First-principles data

We ran LAK ΔSCF on r²SCAN geometries on an O atom (neighbours Ga at 1.85 Å (which has 5 O), Zn at 1.99 Å (3 O), In at 2.10 Å (6 O); 2.76 Å from the defect) at an O vacancy holding one H (charge +1; as H on metal; the missing O was bonded to 2 In and 2 Zn; nearest metals Zn at 1.8 Å, Zn at 1.8 Å, In at 2.6 Å, In at 2.7 Å and Ga at 2.8 Å) in InGaZnO4 (amorphous, quench rate = 270 K/ps) (remark: not checked against measurements; a learned potential made the glass; without the cell's charged background, about 0.2 eV higher per unit of positive charge) and found that its core-level O 1s binding-energy shift (relative to its element's mean in the defect-free film) is -0.06 eV. We ran HSE06 ΔSCF on r²SCAN geometries on an O atom (of a hydroxyl; neighbours Zn at 2.17 Å (which has 5 O), In at 2.28 Å (6 O), In at 2.30 Å (6 O); H at 0.972 Å; 0.97 Å from the defect) at interstitial H (charge -1; as a hydroxyl; nearest metals In at 2.3 Å, In at 2.7 Å, Zn at 2.8 Å, In at 2.8 Å and Zn at 3.0 Å) in amorphous oxide of In and Zn in the atomic ratio 1:1 (remark: a learned potential made the glass; it may ionize in a larger cell; metals trap two of the electrons, and in HSE06 such forms are almost never as stable as charge +1; includes a lasting rearrangement of the glass; without the cell's charged background, about 0.2 eV higher per unit of positive charge) and found that its core-level O 1s binding-energy shift (relative to its element's mean in the defect-free film) is 1.26 eV. We ran PBEsol ΔSCF on r²SCAN+rVV10 geometries on an O atom (in Cl3HHfLaO2; bonded to H and La; accepting an H bond from O) of the adsorbed product of the step La-O-H* + HfCl4 → La-O-HfCl3* + HCl (earlier: LaCp3 binds at O-H and loses Cp as CpH, then H2O replaces the grafted group's Cp with OH, releasing CpH (twice)) on silanol-terminated SiO2 (α-cristobalite, (101) face) with 4.9 single ≡Si–OH sites per nm² (coverage 0.61 × 10¹⁴ cm⁻²) (remark: not checked against measurements; the product may have lower forms) and found that its core-level O 1s binding-energy shift (relative to O bonded to 2 H in gaseous H2O) is -3.42 eV. We ran r²SCAN ΔSCF on HSE06 geometries on an added O atom (bonded to 1 Si at 1.59 Å and 1 Hf at 2.06 Å with an angle of 98°; 0.6 Å into the amorphous SiO2 from the interface) at interstitial O (charge -2; 0.6 Å into the amorphous SiO2 from the interface) in a stack of orthorhombic HfO2(100) on amorphous SiO2 (remark: atoms' shifts narrowly missed their lab check; one small model of the interface; includes this model's interface dipole) and found that its core-level O 1s binding-energy shift (relative to the mean line inside the orthorhombic HfO2 without the defect) is -1.04 eV. When an O atom (bonded to 2 Si at 1.56 to 1.75 Å with an angle of 161°; 2.3 Å from the defect's centre; 4.9 Å into the amorphous SiO2 from the interface) at interstitial H (charge -1; 5.3 Å into the amorphous SiO2 from the interface) in a stack of SiO2 on Si(001) under 1.5% biaxial tension is calculated with PBEsol ΔSCF on HSE06 geometries (remark: atoms' shifts narrowly missed their lab check; one small model of the interface), the core-level O 1s binding-energy shift (relative to the mean line inside the amorphous SiO2 without the defect) is -2.50 eV, the initial-state part of the O 1s shift (relative to the mean line inside the amorphous SiO2 without the defect) is -2.25 eV and the final-state (screening) part of the O 1s shift (relative to the mean line inside the amorphous SiO2 without the defect) is -0.25 eV. We ran HSE06 ΔSCF on an O atom (bonded to 2 Si at 1.61 to 1.68 Å with an angle of 134°; 3.3 Å from the defect's centre; 0.8 Å into the amorphous SiO2 from the interface) at a Si dangling bond (backed by two Si and one Ge) (charge -1; 0.5 Å into the Si0.5Ge0.5 from the interface) in a stack of SiO2 on Si0.5Ge0.5(001) biaxially strained to the Si lattice constant (remark: atoms' shifts narrowly missed their lab check; one small model of the interface; the alloy is an ordered stand-in) and found that its core-level O 1s binding-energy shift (relative to the mean line inside the amorphous SiO2 without the defect) is -1.69 eV. When an O atom (neighbours Ga at 1.91 Å (which has 5 O), In at 2.08 Å (4 O), In at 2.25 Å (6 O), In at 2.43 Å (5 O); 3.39 Å from the defect) at an O vacancy holding one H (charge +1; as H on metal; the missing O was bonded to 3 In and 1 Zn; nearest metals In at 1.9 Å, In at 2.2 Å, In at 2.3 Å, Ga at 3.5 Å and Zn at 3.5 Å) in In-Ga-Zn oxide (amorphous, 2:1:1 metal atomic ratio) is calculated with r²SCAN ΔSCF (remark: not checked against measurements; a learned potential made the glass; includes a lasting rearrangement of the glass; without the cell's charged background, about 0.2 eV higher per unit of positive charge), the core-level O 1s binding-energy shift (relative to its element's mean in the defect-free film) is 0.76 eV. We ran PBEsol ΔSCF on HSE06 geometries on an O atom (bonded to 2 In at 1.97 to 2.01 Å and 1 Zn at 1.98 Å; 3.7 Å from the defect's centre; 1.0 Å into the amorphous InGaZnO4 from the interface) at an O vacancy with added H (charge +2; spin moment 1 μB; 1.4 Å into the amorphous InGaZnO4 from the interface) in a stack of a-SiO2/a-InGaZnO4 stack (remark: atoms' shifts narrowly missed their lab check; one small model of the interface; the mean of any spin-split line; includes a wider rearrangement of the stack; atoms move off their sites; the passivant doesn't stay bonded at the defect) and found that its core-level O 1s binding-energy shift (relative to the mean line inside the amorphous InGaZnO4 without the defect) is 0.17 eV. We ran LAK ΔSCF on r²SCAN geometries on an O atom (neighbours Ga at 1.87 Å (which has 4 O), Ga at 2.01 Å (5 O), Ga at 2.09 Å (5 O), In at 2.34 Å (6 O); 2.43 Å from the defect) at interstitial H (charge -1; as H on metal; nearest metals Ga at 1.7 Å, In at 2.3 Å, Ga at 2.5 Å, In at 2.8 Å and In at 3.1 Å) in amorphous In-Ga oxide (In:Ga = 1:5) (remark: not checked against measurements; a learned potential made the glass; usually not the lowest form at this charge; without the cell's charged background, about 0.2 eV higher per unit of positive charge) and found that its core-level O 1s binding-energy shift (relative to its element's mean in the defect-free film) is -0.40 eV. When an O atom (bonded to 4 Zr at 2.16 to 2.46 Å; 2.8 Å from the defect's centre; 4.4 Å into the monoclinic ZrO2(010) from the electrode's outer plane) at Cl on O's site (2.1 Å into the monoclinic ZrO2(010) from the electrode's outer plane) in a stack of monoclinic ZrO2(010) between TiN(001) electrodes with 5.5 more O per nm² is calculated with PBEsol ΔSCF on r²SCAN geometries (remark: atoms' shifts narrowly missed their lab check; one small model of the interface), the core-level O 1s binding-energy shift (relative to the same atom without the defect) is -0.28 eV, the initial-state part of the O 1s shift (relative to the same atom without the defect) is -0.20 eV and the final-state (screening) part of the O 1s shift (relative to the same atom without the defect) is -0.08 eV. We ran r²SCAN ΔSCF on r²SCAN+rVV10 geometries on an O atom (in C2H6AlO3; bonded to 2 O) of the adsorbed product of the step O-AlMe2* + O3 → O-AlMe(CH2-OOOH)* (earlier: AlMe3 monomer binds at O-H and loses Me as CH4) on α-Al2O3 (0001) (hydroxylated, bridging OH: 15.3 nm⁻²) (coverage 0.73 × 10¹⁴ cm⁻²) (remark: not checked against measurements; the product may have lower forms; less sure, as electrons probably drifted into a level that the hole pulls down) and found that its core-level O 1s binding-energy shift (relative to O bonded to 2 O in gaseous O3) is -8.92 eV and its final-state (screening) part of the O 1s shift (relative to O bonded to 2 O in gaseous O3) is -2.79 eV. We ran LAK ΔSCF on r²SCAN geometries on an O atom (neighbours Ga at 1.89 Å (which has 4 O), Ga at 1.94 Å (4 O), In at 2.39 Å (6 O); 3.24 Å from the defect) at an O vacancy (charge 0; the missing O was bonded to 1 In and 2 Ga; nearest metals In at 1.7 Å, Ga at 1.8 Å, Ga at 2.5 Å, Ga at 3.3 Å and In at 3.4 Å) in amorphous oxide of In and Ga in the atomic ratio 2:1 (remark: not checked against measurements; a learned potential made the glass; includes a lasting rearrangement of the glass) and found that its core-level O 1s binding-energy shift (relative to its element's mean in the defect-free film) is 0.56 eV.